C1 N1 Ti2 [R3̄m], +0.8% uniaxial strain along [0001]
functional: DFT (PBEsol)
electronic DOS in a window of about ±0.2 eV centered on the Fermi energy: 0.331 states/eV per atom
energy relative to the unstrained structure: 0.827 meV/atom
uniaxial stress σ (positive in tension): 3.608 GPa

niobium monosulfide (NbS) [P6̄m2]
functional: DFT (PBEsol)
electronic DOS in a window of about ±0.2 eV centered on the Fermi energy: 0.595 states/eV per atom
mean carrier speed at the Fermi energy: 5.861 10⁵ m/s

MoV₄N₅ (molybdenum vanadium nitride) [R3̄m], at 8 GPa
functional: DFT (PBE)
electronic DOS in a window of about ±0.2 eV centered on the Fermi energy: 0.786 states/eV per atom

FePt₂Pd intermetallic [P4/mmm]
functional: r2SCAN meta-GGA
remark: not the ground state
electronic DOS in a window of about ±0.2 eV centered on the Fermi energy: 0.660 states/eV per atom
mean carrier speed at the Fermi energy: 4.237 10⁵ m/s
spin polarization P close to the Fermi level: -38.02 %
maximum spin magnetic moment on a single atom: 3.570 μ_B